Calculated properties

(001)Ge/GeO2 structure, Ge atom (bonded to 1 H at 1.62 Å and 3 Ge at 2.44 Å; bonded to the added H; 3.9 Å into the Ge from the interface) at interstitial H (charge -1; 5.0 Å into the Ge from the interface) in a stack
functional: PBEsol ΔSCF on HSE06 geometries
remark: atoms' shifts narrowly missed their lab check; one small model of the interface
ΔEB(Ge 2p) relative to the same atom in the defect-free system: -0.47 eV
Ge 2p initial-state shift referenced to the same atom without the defect: -0.52 eV
final-state (screening) contribution to the Ge 2p binding energy shift relative to the same atom in the defect-free structure: 0.05 eV

As2Se3 [C2/m, #12], Bi_Se, on the 4i site with 3 As neighbours at a mean 2.58 Å
functional: r²SCAN+rVV10
closest bismuth–selenium distance, charge state +3: 2.77 angstrom
Δr(Bi) from the lattice site, q = +3: 1.13 angstrom
closest bismuth–selenium distance, charge state +1: 2.70 angstrom
Δr(Bi) from the lattice site, q = +1: 0.88 angstrom
closest bismuth–arsenic distance, charge state -1: 2.79 angstrom
Δr(Bi) from the lattice site, q = -1: 0.44 angstrom

clean AlAs(110) surface, reaction Sb2(g) → Sb2* (adsorption of a growth species), 1.36 nm² cell
functional: RPBE//r²SCAN+rVV10
remark: not checked against measurements
adsorption energy, negative when bound: -1.03 eV

HfO2, Hf PKA, monoclinic baddeleyite structure, axes a < b < c, β = 99°, bonded to 7 O, 192-atom cell at 0 K, kicked along [-0.66 0.46 -1], 10° from pointing at a bonded neighbour, on a line that passes 0.4 Å from the O atom 2.2 Å ahead, one trajectory after a recoil of 61.6 eV
functional: r²SCAN molecular dynamics
recoil atom kinetic energy after 8.2 fs: 54.80 eV
recoil atom kinetic energy after 12.43 fs: 44.32 eV
recoil atom kinetic energy after 18.92 fs: 33.04 eV
recoil atom kinetic energy after 28.21 fs: 25.53 eV
recoil atom kinetic energy after 42.82 fs: 17.20 eV
recoil atom kinetic energy after 61.91 fs: 8.70 eV

Ru2Si [Pnma, #62], C_i-V_Ru pair, vacancy on the 4c Ru site whose nearest neighbor is Si at 2.45 Å
functional: LAK + defect scattering theory
remark: not checked against measurements
direction-averaged residual resistivity per atomic percent in the dilute limit: 47.8 μΩ cm per at.%

AlN, Si_Al-Si_Al pair, charge 0, atom: Si with 3 N at 1.79 to 1.80 Å and 2 Al at 2.40 to 2.41 Å, part of the defect
functional: r²SCAN ΔSCF
remark: such values missed their lab check; the frozen core may make Si's shifts 10 to 20% too large
Si 2p XPS chemical shift vs. Si on the Al site (q = +1): -2.47 eV
initial-state contribution to the Si 2p core-level shift relative to substitutional Si on the Al site in charge state +1: -2.13 eV
final-state component of the Si 2p CLS (vs. Si_Al with q = +1): -0.34 eV

α-Al2O3(0001) (hydroxylated, bridging OH: 15.3 nm⁻²), band of the bend of OH bonded to two Al (mixed with the bend of CH bonded to two C; the 4th highest in wavenumber of 4 such; one mode per cell) at the reacting site after the step O-H* + Hf(MeCp)2Me(OMe) → O-Hf(MeCp)2(OMe)* + CH4, 1.4 nm² cell
functional: r²SCAN+rVV10
remark: not checked against measurements; the product may have lower forms; less sure, as it couples to atoms that were held
infrared band strength per cell for out-of-plane polarisation: 0.3 km/mol

adsorbate-free Ge(100) with buckled Ge-Ge dimers in a p(2×2) arrangement, C atom (bonded to H, C and 2 Co) of intact adsorbed dicobalt hexacarbonyl tert-butylacetylene, coverage 0.78 per nm²
functional: r²SCAN ΔSCF on r²SCAN+rVV10 geometries
remark: not checked against measurements; partly dissociated, with a bond stretched by over 18%; less sure, as electrons probably drifted into a level that the hole pulls down
core-level C 1s binding-energy shift (relative to C bonded to H, C and 2 Co in gaseous CCTBA): -1.50 eV
final-state (screening) part of the C 1s shift (relative to C bonded to H, C and 2 Co in gaseous CCTBA): -1.79 eV

Cu [Fm-3m, #225], cleavage fracture along a (100) sheet of He_i defects, 3.92 He per nm² or 1 per 4 primitive cells of the plane, neutral cell, cut between atomic planes 1.79 Å apart, with He on the relaxed surface after cleaving
functional: r²SCAN
He Bader charge: 0.00 e
nearest He–Cu separation: 4.086 angstrom

NbSi2 [P6222], dissolved Hf, rich limits set by the pure elements or spontaneous vacancies, ignoring other compounds
functional: optB86b-vdW on r²SCAN geometries
remark: the same calculation in r2SCAN missed its lab check; this route is in doubt
Q (V_Nb mechanism, equilibrium, Nb-rich, from the most stable site): 8.28 eV
equilibrium Ea for Nb-vacancy-assisted diffusion from the ground-state site, Si-rich: 6.68 eV

beta-Ga2O3 [C2/m], interstitial Li, charge +1
functional: HSE06 (partly with r²SCAN force constants) + T-matrix
remark: not checked against measurements; the defect's scattering is probably a little low; a charged defect's resonance can depend on the cell's size
lowest resonance frequency of phonon scattering from scattering phase shifts, sharp and broad resonances alike: 2.7 THz

Si2H6 on an isolated monolayer of WS2, coverage 0.72 per nm², intact
functional: RPBE-D3//r²SCAN+rVV10
remark: not checked against measurements
adsorption energy E_ads (negative = exothermic): -0.36 eV

β-Si3N4, P_Si-Ti_Si pair, charge 0, spin 1/2, about C1 symmetry, nucleus: Ti with 4 N at 1.91 to 1.98 Å, part of the defect and with the most spin
functional: r²SCAN on HSE06 geometries
remark: not checked against measurements
⁴⁷Ti quadrupolar coupling constant: 34.3 MHz

InP, In_i, net spin 1 μB at charge +2 and 0 μB at charge +1
functional: HISS
remark: this method missed its lab check
(+1/+2) defect level above the top of the valence band: 1.06 eV
(+1/+2) defect level below the bottom of the conduction band: 0.67 eV

amorphous indium zinc oxide with an atomic In:Zn ratio of 1:3, O atom (bonded to 1 In and 3 Zn; 2.80 Å from the defect) at interstitial H (charge +1; as a hydroxyl; nearest metals Zn at 2.3 Å, Zn at 2.4 Å, In at 2.7 Å, Zn at 2.9 Å and Zn at 3.2 Å)
functional: LAK on r²SCAN geometries
remark: such values missed their lab check; a learned potential made the glass; includes a lasting rearrangement of the glass
¹⁷O QCC (C_Q): 2.17 MHz

the reaction CHCHCHCHC* → CHCHC* + C2H2* on Si-terminated HfSi(210) (axes b < c < a)
functional: rev-vdW-DF2
remark: not checked against measurements
ΔE_rxn (species adsorbed separately): 0.32 eV

aqueous-phase Sn–O bond cleavage of Sn(OH)3–OIn(OH)2(H2O) by the OH⁻ anion (IGZO/ITO-type cluster model of an oxide of In, Ga, Zn or Sn), 3 further explicit waters, etchant at 1 mol/L, hydrolysis
functional: ωB97M-V/C-PCM//B3LYP-D4
remark: this method missed its lab check; the metal has fewer neighbors than in many solids, so may react far more easily than its film; the metal may hold too few waters; ωB97M-V's barriers on metals are below measured ones; forms with a further bridge, which can be much lower, were left out
maximum Gibbs energy rise from the reactants or any minimum to a later transition state at 25 °C: 48.9 kJ mol⁻¹
log10 of the Eyring rate constant per bond (s⁻¹) at 25 °C and 1 M etchant: 4.2

first intermediate in the aqueous cleavage of the Si-O bond of Si(OH)2-O in the ring Si(OH)2O(SiH2O)3 (a cluster model of SiO2) by HF2⁻ with NH4⁺, 3 further explicit waters, etchant at 1 mol/L, its parts already together, associative path; at this point: adduct
functional: B3LYP-D4/C-PCM
distance between the central Si and the leaving O: 1.686 angstrom
interatomic distance between Si and F in the new bond: 1.768 angstrom
∠(new bond, bond to LG): 89 °

short-circuited metal-ferroelectric-metal capacitor with (001)-oriented Pca21 Hf0.5Zr0.5O2 and RuAl(110) electrodes, 8 cation planes thick, ordered alloy, CsCl-type RuAl strained to fit the film, abrupt single-domain model, polarization counted from cubic fluorite, with 1/2 H added for each outermost cation at its top interface, polarized toward the top interface
functional: RPBE on r²SCAN+rVV10 geometries
remark: not checked against measurements; includes any change in the interface's reconstruction
energy change from the stoichiometric interface, relative to H2 at 0 K, uncorrected: -0.41 eV per H added

complex of one oxygen vacancy and 2 fluorine atoms near the m-HfO2(001)/a-SiO2 interface, 0.7 Å into the monoclinic HfO2 from interface 1
functional: r²SCAN
remark: one site in one model; includes a wider rearrangement of the stack; not checked against measurements
binding energy (positive if bound) relative to 2 separate atoms of interstitial F 3.4 Å into the monoclinic HfO2 (Fermi level at the VBM of monoclinic HfO2): 5.54 eV

rutile TiO2 with 2 Ti replaced by Ga and 1 by Mo in a supercell of 16 formula units, lowest arrangement found, stress-free, space group Fmm2, the ideal rutile cell's axes a ≤ b
functional: LDA
remark: not checked against measurements
a: 4.559 angstrom
unit-cell edge length b: 4.559 angstrom
unit-cell dimension c: 2.920 angstrom
volume per formula unit: 30.35 Å^3
maximum absolute deviation of the lattice angles α, β, γ from 90°: 0.4 °

gaseous InMe(OH), name: hydroxo(methyl)indium
functional: binary-encounter-Bethe (BEB) theory on Hartree-Fock orbitals with an ωB97M-V threshold
remark: this method missed its lab check
peak electron-impact TICS: 8.96 Å²

clean Ru(0001) surface, Ta atom (bonded to 4 N, and to Ru of the surface) of intact adsorbed Ta(NtBu)(NEt2)3, coverage 0.63 per nm²
functional: RPBE ΔSCF on r²SCAN+rVV10 geometries
remark: its lab check passed, but had no case like this; its calibration, in a metal, may not carry over; less sure for a transition metal in a compound
Ta 4f7/2 BE (vs. EF, one-point calibration to experiment): 23.32 eV

zinc blende GaN with Zn on 8.33% of the cation sites and Sn on 8.33% of the cation sites, stress-free, one quasi-random Ga40Zn4Sn4N48 cell
functional: r²SCAN
remark: not checked against measurements
lattice constant a: 4.544 angstrom

interstitial hydrogen in amorphous indium–gallium–tin–zinc oxide, In:Ga:Sn:Zn = 2:1:1:2, 145-atom sample no. 6, Fermi level at the conduction band minimum, against ½H2
functional: HSE06 (relaxed in HSE06)
remark: a learned potential made the glass; not checked against measurements
defect formation energy at the lowest-energy site, q = +1: -1.47 eV
energy of formation at the most favourable site (charge -1, only the hydride included at -1): 0.83 eV

Pd2Si [P-62m, #189], vacancy-mediated hafnium diffusion, on Pd's site, paired with a vacancy of Pd
functional: r²SCAN
remark: not checked against measurements; the whole cell distorts, so it may depend on the cell's size
vacancy–solute binding energy, positive for attraction: 0.10 eV

arsenic on the gallium site near the HfO2/GaAs(110) interface, 4.9 Å into the GaAs from interface 2, the lower (110) face of GaAs against HfO2, at a site bonded to 4 As
functional: TASK
remark: one site in one model; the same calculation in HSE06 missed its lab check
ε(+2/+1) − E_VBM, GaAs: 0.18 eV
ε(+1/0) − E_VBM, GaAs: 0.60 eV
ε(0/-2) − E_VBM, GaAs: 1.18 eV

short-circuited TaN(111)/Hf0.5Zr0.5O2(001)/TaN(111) capacitor with a polar Pca2_1 film and Ta-terminated electrodes, 8 cation planes thick, ordered alloy, rock-salt TaN strained to fit the film, abrupt single-domain model, polarization counted from cubic fluorite, with 1/2 O removed for each outermost cation at its top interface
functional: RPBE on r²SCAN+rVV10 geometries
remark: not checked against measurements; an electrode reconstructed
ΦBn(P↑) − ΦBn(P↓), averaged over both interfaces: -0.72 eV
[E(P↑) − E(P↓)]/A: 0.26 J m-2

amorphous In-Ga-Zn-O (In:Ga:Zn = 1:3:6), Zn atom (bonded to 4 O at 1.92 to 2.04 Å), defect-free, quenched sample 6
functional: HSE06 on r²SCAN geometries
remark: such values missed their lab check; a learned potential made the glass
⁶⁷Zn NQCC (C_Q): 27.9 MHz

an extra Rh atom in amorphous SiOₓ with x = 1.5, charge +3, Fermi level at mid-gap, mean over cells' lowest sites
functional: r²SCAN+rVV10 on r²SCAN geometries
remark: not checked against measurements; the glass is a bond-switching model; the glass settled further in some cells
solution energy with bulk rhodium as the reference state: 6.96 eV
E_sol (ref. free Rh atom): 1.17 eV

bond-switching model of amorphous SiO2 at normal density, reaction Si-O + H2 → Si-H + H-O of one molecule with one Si-O bond, at one 1.6 Å bond picked as typical, with the attacked Si bonded to 4 O, and the leaving O to 2 Si at an angle of 147° to the bond
functional: r²SCAN+rVV10
remark: this method missed its lab check on reaction energies; the glass is a bond-switching model
ΔGr (T = 25 °C, pi = 1 bar for every gas): 2.05 eV
ΔGr (T = 400 °C, pi = 1 bar for every gas): 2.52 eV
ΔGr (T = 900 °C, pi = 1 bar for every gas): 3.15 eV

the reaction CH3CH2CH2CH2* → CH3CH2CH2CH* + H* on Mo/Si-terminated tetragonal MoSi2(110)
functional: harmonic transition-state theory on RPBE//rev-vdW-DF2
log10 of the rate constant of the forward reaction in s⁻¹ at 200 °C: 5.2
log10 of the rate constant of the forward reaction in s⁻¹ at 300 °C: 6.6
log10 of the rate constant of the forward reaction in s⁻¹ at 400 °C: 7.5
log10 of the site-normalized backward rate constant in s⁻¹ at unit coverages, 300 °C: 6.5